DFT results

| Crystal | Case | Functional | Remark | Result |
|---|---|---|---|---|
| hydrolytic cleavage of the silicon–oxygen bond of the SiO2 model compound Si(OSiH3)F2-OSiH3 facilitated by aqueous H3PO4 | 3 additional explicit water molecules, 1 M etchant, associative mechanism | ωB97M-V/SMD//B3LYP-D4 | this method missed its lab check | maximum Gibbs energy rise from the reactants or any minimum to a later transition state at 25 °C 56.9 kJ/mol; base-10 logarithm of the per-bond Eyring rate in s⁻¹ at 25 °C and an etchant concentration of 1 mol L⁻¹ 2.8; Eyring log(k2/M⁻¹ s⁻¹) per bond at 25 °C and infinite dilution 2.8 |
| B-O bond breaking by aqueous HCl etchant in a B(OH)2-OSi(OH)3 cluster model of BSG (borosilicate glass) | direct mechanism without adduct formation, not the lowest-energy route found, 3 extra explicit waters, 1 mol L⁻¹ pre-associated etchant | r2SCAN-D4/SMD//B3LYP-D4 | this method missed its lab check | maximum Gibbs energy rise from the reactants or any minimum to a later transition state at 25 °C 98.9 kJ/mol |
| aqueous wet-etch step in which two HF together break the Si-O bond of the SiO2 model Si(OSiH3)3-OH | associative route in 1 M pre-associated etchant with 3 extra explicit solvent waters, an alternative to the lowest-lying route located | PBE0-D3(BJ)/SMD//B3LYP-D4 | this method missed its lab check | maximum Gibbs energy rise from the reactants or any minimum to a later transition state at 25 °C 73.8 kJ/mol |
| In-P bond breaking by OH⁻(aq) in InP modeled as an In(OH)2(H2O)-PH2 cluster | microsolvated by 3 additional H2O, c(etchant) = 1 mol/L, bond hydrolysis | PBE0-D3(BJ)/SMD//B3LYP-D4 | this method missed its lab check; the metal has fewer neighbors than in many solids, so may react far more easily than its film; the metal may hold too few waters; ωB97M-V's barriers on metals are below measured ones | maximum Gibbs energy rise from the reactants or any minimum to a later transition state at 25 °C 117.4 kJ/mol; base-10 logarithm of the per-bond Eyring rate in s⁻¹ at 25 °C and an etchant concentration of 1 mol L⁻¹ -7.8 |
| F⁻-mediated splitting of GeH(GeH3)(SiH3)-SiH3 (SiGe model cluster) at its Ge–Si bond under aqueous conditions | microsolvated by 3 additional H2O, c(etchant) = 1 mol/L, direct path without an adduct | ωB97M-V/SMD//B3LYP-D4 | this method missed its lab check; ωB97M-V's barriers for Ge and SiGe are far above those from measured etch rates | maximum Gibbs energy rise from the reactants or any minimum to a later transition state at 25 °C 175.6 kJ/mol; base-10 logarithm of the per-bond Eyring rate in s⁻¹ at 25 °C and an etchant concentration of 1 mol L⁻¹ -18.0; Eyring log(k2/M⁻¹ s⁻¹) per bond at 25 °C and infinite dilution -18.0 |
| H3O⁺-assisted cleavage of the Si–N bond of Si(NHSiH3)2F-NHSiH3 (a Si3N4 model cluster) by H3PO4 in water | associative route in 1 M pre-associated etchant with 3 extra explicit solvent waters, an alternative to the lowest-lying route located | r2SCAN-D4/SMD//B3LYP-D4 | this method missed its lab check; ωB97M-V's Si-N barriers are far below those from measured etch rates | maximum Gibbs energy rise from the reactants or any minimum to a later transition state at 25 °C 36.7 kJ/mol |
| the aqueous cleavage of the Ge-O bond of Ge(OH)3-OGe(OH)3 (a cluster model of GeO2) by NH2OH (by its O) | 3 further explicit waters, etchant at 1 mol/L, associative path | ωB97M-V/SMD//B3LYP-D4 | this method missed its lab check | maximum Gibbs energy rise from the reactants or any minimum to a later transition state at 25 °C 52.6 kJ/mol; base-10 logarithm of the per-bond Eyring rate in s⁻¹ at 25 °C and an etchant concentration of 1 mol L⁻¹ 3.6; Eyring log(k2/M⁻¹ s⁻¹) per bond at 25 °C and infinite dilution 3.6 |
| oxidation of the Ge–Si bond in the SiGe cluster model Ge(SiH3)(OH)2-SiH3 by H2O2 in aqueous solution | explicit solvation by 6 extra H2O, etchant conc. 1 M, nonconcerted oxidation, alternate mechanism to the lowest found | LC-ωPBE-D3(BJ)/SMD//B3LYP-D4 | this method missed its lab check; ωB97M-V's barriers for Ge and SiGe are far above those from measured etch rates | maximum Gibbs energy rise from the reactants or any minimum to a later transition state at 25 °C 132.4 kJ/mol |